DFT results

c-Si, Zn–Cu complex (Zn_Si–Cu_i), total magnetic moment 1 μB for q = 0 and 0 μB for q = -1; HISS; mass-weighted displacement ΔQ between the charge states (0/-1) 1.74 amu^½ Å; largest displacement of an atom between the charge states (0/-1) 0.15 Å
beta-Si3N4 (P63/m), P on Si's site next to a vacancy of N, on the N site with 3 Si neighbours at a mean 1.74 Å, net spin 0 μB at charge +2 and 1 μB at charge +1; hybrid DFT (HSE06) (remark: one charge is never the lowest (negative U)); mass-weighted displacement ΔQ between the charge states (+2/+1) 5.89 amu^½ Å; largest displacement of an atom between the charge states (+2/+1) 0.95 Å
rhombohedral AlLaO3, La vacancy (V_La), total magnetic moment 5 μB for q = +2 and 4 μB for q = +1; DD-r²SCAN; mass-weighted displacement ΔQ between the charge states (+2/+1) 3.23 amu^½ Å; largest displacement of an atom between the charge states (+2/+1) 0.23 Å
zinc blende GaAs (#216), Zn–vacancy complex (Zn_Ga–V_Ga), total magnetic moment 1 μB for q = -1 and 0 μB for q = -2; hybrid DFT (HSE06) (remark: the same atoms are lower as another defect; the spin is unsure; the pair isn't bound at some charges); mass-weighted displacement ΔQ between the charge states (-1/-2) 3.44 amu^½ Å; largest displacement of an atom between the charge states (-1/-2) 0.18 Å
cubic diamond (C), substitutional Tc (Tc_C), total magnetic moment 1 μB for q = 0 and 0 μB for q = -1; DD-r²SCAN; mass-weighted displacement ΔQ between the charge states (0/-1) 0.18 amu^½ Å; largest displacement of an atom between the charge states (0/-1) 0.01 Å
alpha-quartz GeO2, H interstitial defect (H_i), total magnetic moment 1 μB for q = 0 and 0 μB for q = -1; hybrid DFT (HSE06) (remark: one charge is never the lowest (negative U)); mass-weighted displacement ΔQ between the charge states (0/-1) 9.29 amu^½ Å; largest displacement of an atom between the charge states (0/-1) 0.88 Å
H_i near the a-Al2O3/a-SiO2 interface, 3.0 Å deep in the amorphous Al2O3 measured from interface #1, number of bonds: 1 to O for charge +1 e, 2 to Al for charge -1 e; hybrid DFT (HSE06) (remark: one site in one model; its depth differs with its charge; this method missed its lab check; includes rebonding); mass-weighted displacement ΔQ between the charge states (+1/-1) 13.7 amu^½ Å
O_i near the a-HfO2/a-In3GaZn2O8 interface, 1.0 Å into amorphous HfO2 from interface 1, bonded to 2 Hf + 1 O + 1 Zn at charge +2 and to 1 Hf + 1 In + 1 Zn at charge -2; hybrid DFT (HSE06) (remark: one site in one model; a metastable level; this method missed its lab check; includes rebonding); mass-weighted displacement ΔQ between the charge states (0/-1) 11.0 amu^½ Å
tetragonal SrTiO3 (I4/mcm), Tc on Ti's site, net spin 0 μB at charge +3 and 1 μB at charge +2; hybrid DFT (HSE06) (remark: depends on the cell's size; may include a distortion of the host itself); mass-weighted displacement ΔQ between the charge states (+3/+2) 2.09 amu^½ Å; largest displacement of an atom between the charge states (+3/+2) 0.11 Å
low quartz (SiO2), C–P complex (C_O–P_Si), total magnetic moment 2 μB for q = +1 and 1 μB for q = 0; hybrid DFT (HSE06); mass-weighted displacement ΔQ between the charge states (+1/0) 1.86 amu^½ Å; largest displacement of an atom between the charge states (+1/0) 0.24 Å
alpha-Al2O3 (R-3c), interstitial Pt, net spin 1 μB at charge -1 and 0 μB at charge -2, in a metastable form at charge -1; hybrid DFT (HSE06) (remark: one charge is never the lowest (negative U)); mass-weighted displacement ΔQ between the charge states (-1/-2) 5.66 amu^½ Å; largest displacement of an atom between the charge states (-1/-2) 0.76 Å
4H-SiC, C–vacancy complex (C_Si–V_Si), hk configuration on Si sites, total magnetic moment 3 μ_B for q = -1 and 2 μ_B for q = -2; HISS (remark: the spin is unsure); mass-weighted displacement ΔQ between the charge states (-1/-2) 0.75 amu^½ Å; largest displacement of an atom between the charge states (-1/-2) 0.06 Å
hexagonal La2O3, Ge-on-La substitution (Ge_La), total magnetic moment 0 μB for q = +1 and 1 μB for q = 0; hybrid DFT (HSE06) (remark: one charge is never the lowest (negative U)); mass-weighted displacement ΔQ between the charge states (+1/0) 3.86 amu^½ Å; largest displacement of an atom between the charge states (+1/0) 0.24 Å
wurtzite AlN, B–vacancy complex (B_Al–V_N), total magnetic moment 0 μB for q = +3 and 1 μB for q = +2; DD-r²SCAN; mass-weighted displacement ΔQ between the charge states (+3/+2) 2.97 amu^½ Å; largest displacement of an atom between the charge states (+3/+2) 0.37 Å
monoclinic Ga2O3, Se-on-O substitution (Se_O), oxygen site having 3 gallium neighbours, mean distance 1.91 Å, excess of spin-up over spin-down worth 0 μB at charge +4 and 1 μB at charge +3, charge +4 relaxed to a metastable form; DFT (r2SCAN) (remark: it has rearranged away from the named sites; one charge is never the lowest (negative U); an unsure charge correction); mass-weighted displacement ΔQ between the charge states (+4/+3) 5.34 amu^½ Å; largest displacement of an atom between the charge states (+4/+3) 0.45 Å
zincite (ZnO), Bi-on-Zn substitution (Bi_Zn), total magnetic moment 1 μB for q = +2 and 0 μB for q = +1; DFT (r2SCAN) (remark: one charge would lose its carrier to a band); mass-weighted displacement ΔQ between the charge states (+2/+1) 1.52 amu^½ Å; largest displacement of an atom between the charge states (+2/+1) 0.14 Å
an In vacancy near the interface of pseudomorphic In0.5Ga0.5As on InP(001), 5.1 Å into the In0.5Ga0.5As from interface 1, at a site bonded to 4 As; hybrid DFT (HSE06) (remark: one site in one model; the defect moves or rebonds away from this site; not converged with the cell's size; this method missed its lab check; includes rebonding); mass-weighted displacement ΔQ between the charge states (+1/-2) 23.7 amu^½ Å
wurtzite BeO (P63mc), F on O's site, net spin 0 μB at charge +1 and 1 μB at charge 0; hybrid DFT (HSE06) (remark: one charge is never the lowest (negative U)); mass-weighted displacement ΔQ between the charge states (+1/0) 2.68 amu^½ Å; largest displacement of an atom between the charge states (+1/0) 0.52 Å
vacant N site near the boundary between HfO2 and GaN(0001), 0.9 Å inside GaN from its N-polar (000-1) interface with HfO2 (interface 2), bonded to 3 Ga and 1 Hf; hybrid DFT (HSE06) (remark: one site in one model; one charge is only metastable; this method missed its lab check; includes rebonding); mass-weighted displacement ΔQ between the charge states (-1/-3) 13.9 amu^½ Å
interstitial O near the interface of amorphous SiO2 on amorphous InGaZnO4, 5.1 Å into the amorphous InGaZnO4 from interface 1, bonded to 1 O at charge +2, bonded to 1 Ga + 1 In + 1 Zn at charge 0; hybrid DFT (HSE06) (remark: one site in one model; the glass itself may hold the carrier; includes a wider rearrangement of the stack; the defect moves or rebonds away from this site; not converged with the cell's size; its depth differs with its charge; this method missed its lab check; includes rebonding); mass-weighted displacement ΔQ between the charge states (+2/0) 31.5 amu^½ Å
monoclinic HfO2 (P21/c), Ti on Hf's site next to interstitial N, net spin 0 μB at charge +1 and 1 μB at charge 0, in a metastable form at charge 0; hybrid DFT (HSE06) (remark: one charge is never the lowest (negative U)); mass-weighted displacement ΔQ between the charge states (+1/0) 1.67 amu^½ Å; largest displacement of an atom between the charge states (+1/0) 0.13 Å
interstitial oxygen near the interfaces of a Hf0.5Zr0.5O2/SiO2 bilayer dielectric on Si(001), 0.1 Å into the amorphous Hf0.5Zr0.5O2 from interface 2, the first interface of SiO2 with Hf0.5Zr0.5O2, bonded to 1 Si + 2 Zr at charge 0, bonded to 1 Si + 2 Zr at charge -2; hybrid DFT (HSE06) (remark: one site in one model; one charge is only metastable; the defect moves or rebonds away from this site; its depth differs with its charge; this method missed its lab check; includes rebonding); mass-weighted displacement ΔQ between the charge states (0/-2) 17.2 amu^½ Å
O dangling bond (backed by two Al) near the interface of amorphous Al2O3 on monolayer MoS2, distance from interface 1 into the amorphous Al2O3: 1.2 Å; HSE06+D3(BJ) (remark: one site in one model; a metastable level; includes a wider rearrangement of the stack; this method missed its lab check; includes rebonding); mass-weighted displacement ΔQ between the charge states (0/-1) 4.9 amu^½ Å
an O vacancy near the interface of orthorhombic HfO2(100) on amorphous SiO2, 5.9 Å into the amorphous SiO2 from interface 2, at a site bonded to 2 Si; hybrid DFT (HSE06) (remark: one site in one model; this method missed its lab check; includes rebonding); mass-weighted displacement ΔQ between the charge states (+2/0) 14.0 amu^½ Å